compound, space group, case, theory, remark, result
LuTa3O9, P2_1/m, temperature: 300, HSE06, -, HSE06 κph(300 K) along the crystallographic c axis from the Peierls–Boltzmann equation 4.14 W m-1 K-1
Dy2MnPdO6, P2_1/c, -, r2SCAN+U, without scattering by spins, "BTE-calculated LTC along the a axis at 300 K using r2SCAN+U 4.73 W m-1 K-1; b-axis lattice thermal conductivity κl at T = 300 K from Boltzmann transport theory at the r²SCAN+U level 5.19 W m-1 K-1; phonon thermal conductivity in the c direction at 300 K from the BTE with r2SCAN+U force constants 4.01 W m-1 K-1; lattice thermal conductivity along the most conductive direction at 300 K (BTE, r2SCAN+U) 5.19 W m-1 K-1; average κL at 300 K without isotope scattering (r2SCAN+U, phonon BTE) 4.63 W m-1 K-1"
Ca2ZnSe2S, Cmc2_1, -, HSE06, -, calculated band gap 3.1 eV
Sn3Se4, Pbam, -, r2SCAN, -, shear modulus 13 GPa; E-modulus 33 GPa
Rb2Te3, Pnma, temperature: 300, HSE06, -, HSE06 κph(300 K) along the crystallographic c axis from the Peierls–Boltzmann equation 0.24 W m-1 K-1
Y3Pd20P6, Fm-3m, -, linear response in r2SCAN, -, λ 0.52
Rh2Cu3, R-3m, -, "r2SCAN+rVV10, with independent particles", -, film k at 193 nm 1.83; film refractive index at 193 nm 1.03; thickness giving an optical density (OD) of 3 at a wavelength of 193 nm 62 nm
K3B6O10Cl, R3m, -, r2SCANh, -, net magnetization 0.0 μ_B/atom
AlTi2O5, Cmc2_1, -, r2SCANh, -, largest local moment 0.56 μB; net magnetization 0.00 T; min(E_non-FM) − EFM -8 meV per magnetic atom
(100) RuB4 surface, Pmmn, -, r2SCAN, -, surface energy 2.1 J/m²
TbGa3, P63/mmc, -, r2SCAN, 4f moments left out, net magnetization 0.0 μ_B/atom
(211) V2B surface, I4/mcm, -, r2SCAN, -, vacuum work function 4.5 eV